r2SCAN gives a Ga atom (bonded to 4 O; 3.70 Å from the defect) at interstitial H (charge -1; as a hydroxyl; nearest metals Ga at 2.3 Å, Zn at 2.5 Å, Zn at 2.8 Å, Zn at 2.9 Å and Zn at 3.0 Å) in amorphous oxide of Ga and Zn in the atomic ratio 1:1 (remark: not checked against measurements; a learned potential made the glass; metals trap two of the electrons, and in HSE06 such forms are almost never as stable as charge +1; includes a lasting rearrangement of the glass; without the cell's charged background, about 0.2 eV higher per unit of positive charge; with the core hole its sign may differ) an initial-state Ga 1s binding-energy shift (relative to its element's mean in the defect-free film) of 0.21 eV and an initial-state Ga 1s binding-energy shift (relative to the same atom without the defect) of 0.20 eV.

r2SCAN predicts that a Ga atom (bonded to 5 O; 3.56 Å from the defect) at an O vacancy (charge +2; the missing O was bonded to 1 In, 1 Ga and 2 Zn; nearest metals Ga at 2.0 Å, Zn at 2.1 Å, Zn at 2.2 Å, In at 2.4 Å and Ga at 3.5 Å) in glassy InGaZnO<sub>4</sub> (remark: not checked against measurements; a learned potential made the glass; without the cell's charged background, about 0.2 eV higher per unit of positive charge; with the core hole its sign may differ) has an initial-state Ga 1s binding-energy shift (relative to its element's mean in the defect-free film) of -0.20 eV and an initial-state Ga 1s binding-energy shift (relative to the same atom without the defect) of -0.04 eV.

r2SCAN gives a Ga atom (bonded to 5 O; to 4 O without the defect; 2.41 Å from the defect) at interstitial H (charge +1; as a hydroxyl; nearest metals Ga at 2.4 Å, Ga at 2.5 Å, Ga at 2.8 Å, Ga at 3.3 Å and Ga at 3.3 Å) in glassy Ga<sub>2</sub>O<sub>3</sub> (remark: not checked against measurements; a learned potential made the glass; includes a lasting rearrangement of the glass; without the cell's charged background, about 0.2 eV higher per unit of positive charge; with the core hole its sign may differ) an initial-state Ga 1s binding-energy shift (relative to its element's mean in the defect-free film) of -0.18 eV and an initial-state Ga 1s binding-energy shift (relative to the same atom without the defect) of 0.18 eV.

r2SCAN gives a Ga atom (bonded to 5 O; 3.51 Å from the defect) at an O vacancy holding one H (charge +1; as H on metal; the missing O was bonded to 1 In and 3 Ga; nearest metals Ga at 2.0 Å, In at 2.3 Å, Ga at 2.4 Å, Ga at 2.9 Å and In at 3.6 Å) in amorphous oxide of In and Ga in the atomic ratio 1:5 (remark: not checked against measurements; a learned potential made the glass; without the cell's charged background, about 0.2 eV higher per unit of positive charge; with the core hole its sign may differ) an initial-state Ga 1s binding-energy shift (relative to its element's mean in the defect-free film) of -0.44 eV and an initial-state Ga 1s binding-energy shift (relative to the same atom without the defect) of -0.02 eV.

r2SCAN predicts that a Ga atom (bonded to 4 O; 3.50 Å from the defect) at an O vacancy holding one H (charge +1; as H on metal; the missing O was bonded to 3 Ga; nearest metals Ga at 1.7 Å, Ga at 2.0 Å, Ga at 2.2 Å, Ga at 3.5 Å and Ga at 3.5 Å) in amorphous 1:3:2 indium-gallium-zinc oxide (remark: not checked against measurements; a learned potential made the glass; without the cell's charged background, about 0.2 eV higher per unit of positive charge; with the core hole its sign may differ) has an initial-state Ga 1s binding-energy shift (relative to its element's mean in the defect-free film) of -0.14 eV and an initial-state Ga 1s binding-energy shift (relative to the same atom without the defect) of 0.23 eV.